| Compound | Space group | Case | Functional | Longitudinal modulus, as AMSET was given it [GPa] |
|---|---|---|---|---|
| S4N2 | P4_2nm | - | strained cells' stresses (r2SCAN) | 15 |
| ordered Mg0.5Zn0.5Te | I-42d | temperature: 900, bands: hse06, carriers: electrons, doping: 19 | strained cells' stresses (r2SCAN+rVV10) | 68 |
| LaVN3 | P1 | temperature: 900, carriers: electrons, doping: 19 | r2SCAN meta-GGA | 223 |
| Ca2P2Se6 | P2_1/c | - | strained cells' stresses (r2SCAN+rVV10) | 63 |
| Ag2SiS3 | P21/c | - | strained cells' stresses (r2SCAN+rVV10) | 67 |
| Mg2Cd3TeS4 | I-4m2 | - | strained cells' stresses (r2SCAN) | 77 |
| orthorhombic FeSi2 | - | temperature: 600, carriers: holes, doping: 19 | r2SCAN meta-GGA | 394 |
| Cu2InGaTeS3 | P1 | - | strained cells' stresses (r2SCAN) | 107 |